Simulation summary

Within DFT-PBE, substitutional Ga on the Sn site in cadmium tin selenide (Cd2SnSe3) in P-3m1 (1/4 substitution) is found to have a cell length a of 4.104 Å, a unit-cell parameter c of 10.05 Å, an average nearest-neighbor distance at the 6-coordinate dopant site of 2.916 Å and a relative change in mean atomic volume of -2.051 %.